Calculated properties

tetragonal Bi₂₅Li₂Mg₂₄Na₂₆Rh (space group P4) | r2SCAN+rVV10 | bulk elastic modulus 27 GPa
ScB4 (space group P4/mbm), (111) surface | DFT-r2SCAN | work function Φ 3.7 eV